Calculated properties

| crystal | system | functional | remark | result |
|---|---|---|---|---|
| a-HfO₂ with a surface OH coverage of 6.7 per nm² | reaction C7H5O2* + H* → PhCOOH at a full inhibitor layer of benzoic acid (bound by PhCOOH + OH* → C7H5O2* + H2O; 5.0 per nm²), simulation cell cross-section 1.19 nm² | transition-state theory on rev-vdW-DF2//r²SCAN+rVV10 | r2SCAN+rVV10 missed its lab check on layers' densities and losses; one patch of a glass that a learned potential made | Arrhenius Ea,fwd at 250 °C 0.70 eV; log10 of the forward rate constant in s⁻¹ at 250 °C 6.9; common logarithm of the rate coefficient for the reverse process (per second) at 250 °C 11.9; Arrhenius activation energy for desorption of the gaseous product at 250 °C 0.79 eV; lg(k_des/s⁻¹) for gaseous product desorption, T = 250 °C 11.5 |
| a-Al₂O₃ with a surface OH coverage of 7.2 per nm² | reaction O-H* + MoCl5 → O-MoCl4* + HCl at a full inhibitor layer of trimethoxy(phenyl)silane (bound by SiPh(OMe)3 + H* → SiC8H11O2* + CH4O; 1.8 per nm²), lateral cell area 1.11 nm², under 10 Pa of gas | transition-state theory on r²SCAN+rVV10 | not checked against measurements; one patch of a glass that a learned potential made; the slab has a lower form; with estimated vibrations | log10 of the net turnover frequency in s⁻¹ at 250 °C, neglecting competing reactions -3.1; log10 of the net turnover frequency in s⁻¹ at 400 °C, neglecting competing reactions -2.7; log10 of the net turnover frequency in s⁻¹ at 550 °C, neglecting competing reactions -2.4 |
| clean copper (110) surface | tetrakis(dimethylamido)hafnium adsorbed on a full inhibitor layer of aniline (bound by aniline → C6H6N* + ½ H2; 3.7 per nm²), less one molecule per cell,, lateral cell area 1.08 nm², under 10 Pa of gas | transition-state theory on optB88-vdW//r²SCAN+rVV10 | not checked against measurements; with estimated vibrations | log10 θ_mol,eq (fractional, non-reactive) at 250 °C -4.2 |
| bare NiAl(110) surface | reaction Hf(NMe2)4 → Hf(NMe2)3* + NMe2* (Hf(NMe2)4 = tetrakis(dimethylamido)hafnium) at a full inhibitor layer of butanethiol (bound by BuSH → C4H9S* + ½ H2; 6.5 per nm²), simulation cell cross-section 0.92 nm² | optB88-vdW//r²SCAN+rVV10 | not checked against measurements; a surface atom is drawn up, over an unknown barrier; an inhibitor lifts off the surface, over an unknown barrier; an unconfirmed saddle; includes a rearrangement of the surface | ΔE‡ relative to the separated reactants 0.78 eV; ΔE‡ shift of the TS level by the inhibitor (inhibited − uninhibited, best site on each) 2.38 eV |
| Si(100)(2×1) saturated with one NH₂/H pair per dimer (all NH₂ on one side of the row) | reaction [C4H9S]* + HfCl4 → Cl* + [C4H9S]HfCl3 at a full inhibitor layer of butanethiol (bound by BuSH + NH2* → C4H9S* + NH3; 3.4 per nm²), simulation cell cross-section 1.18 nm² | rev-vdW-DF2//r²SCAN+rVV10 | not checked against measurements | reaction energy to the adsorbed products, relative to the separated reactants 0.00 eV |
| amorphous SiO₂ dried to 1.4 free OH per nm², with strained Si atoms exposed | reaction HfCl4 → HfCl3* + Cl* (opening one of the surface's Si-O bonds), lateral cell area 1.45 nm², under 10 Pa of gas | transition-state theory on r²SCAN+rVV10 | this method missed its lab check on sticking probabilities; a higher saddle may lie on the way; one patch of a glass that a learned potential made; the slab has a lower form | activation energy of the reaction from the adsorbed state, from the local Arrhenius slope at 250 °C 0.23 eV; log10 of the prefactor of the reaction from the adsorbed state in s⁻¹ at 250 °C 12.9; decadic logarithm of the rate coefficient in s⁻¹ for reaction out of the adsorbed state at 250 °C 10.6; common logarithm of the rate coefficient for the reverse process (per second) at 250 °C -6.6; log10 of the fraction of impinging molecules that react at 250 °C 0.0 |
| bare Mo(110) | reaction C8H17S* → C8H16 + SH* at a full inhibitor layer of 1-octanethiol (bound by OctSH → C8H17S* + ½ H2; 5.9 per nm²), 1.54 nm² cell | rev-vdW-DF2//r²SCAN+rVV10 | r2SCAN+rVV10 missed its lab check on layers' densities and losses; a higher saddle may lie on the way | activation energy 1.93 eV |
| a-Ta₂O₅ (4.7 OH/nm²) bearing O-Ru(EtCp)* formed by O-H* + Ru(EtCp)(dmpd) → O-Ru(EtCp)* + Hdmpd | H2 adsorbed, simulation cell cross-section 1.27 nm² | r²SCAN+rVV10 | a bond of the adsorbed molecule is much longer than in the gas; one patch of a glass that a learned potential made; the precursor's own reaction is doubtful; the slab has a lower form | dipole moment change per cell upon adsorption (positive end outward = positive) 0.04 e Å; zero-point energy (ZPE) contribution to the adsorption energy 0.14 eV; entropy change upon adsorption within the harmonic approximation, T = 250 °C, p = 1 bar -125 J/(mol K) |
| H-covered Ru(0001) (1 ML, fcc sites) | reaction Hf(MeCp)2Me(OMe) → C14H19HfO* + H* (by C-H scission; Hf(MeCp)2Me(OMe) = methoxo(methyl)bis(methylcyclopentadienyl)hafnium), simulation cell cross-section 1.01 nm² | RPBE//r²SCAN+rVV10 | r2SCAN+rVV10 missed its lab check on barriers; crowded by its periodic images | activation energy Ea referenced to the adsorbed state 1.88 eV |
| β-Si3N4(0001) with 6.0 OH and 6.0 NH per nm², carrying the product of O-H* + RuCpEt(CO)2 → O-Ru(C5H5)(CO)2* + C2H6 | reaction Ru(C5H5)(CO)2* + H2 → RuH(CO)2* + CpH, 1.50 nm² cell | optB88-vdW//r²SCAN+rVV10 | not checked against measurements; a lower path may exist; the slab has a lower form | activation energy Ea referenced to the adsorbed state 2.00 eV; ΔE‡ relative to the separated reactants 1.90 eV |
| bare TiN(100) | reaction [C4H7O2]* + MoO2Cl2 → Cl* + [C4H7O2]MoO2Cl* at a full inhibitor layer of butanoic acid (bound by nPrCOOH → C4H7O2* + ½ H2; 5.6 per nm²), 1.78 nm² cell | r²SCAN+rVV10 | not checked against measurements; in the adsorbed product the ligand only bridges to the surface | reaction energy to the adsorbed products, relative to the separated reactants 0.32 eV |
| wurtzite CoO(0001) with 5.7 bridging OH per nm² (a model of cobalt's native oxide) | reaction O-H* + Mo(PhEt)2 → O-Mo(PhEt)(PhEt·H)* (Mo(PhEt)2 = bis(ethylbenzene)molybdenum), 1.40 nm² cell | r²SCAN+rVV10 | this method missed its lab check on barriers; a lower path may exist | activation energy Ea referenced to the adsorbed state 1.71 eV; ΔE‡ relative to the separated reactants 0.59 eV |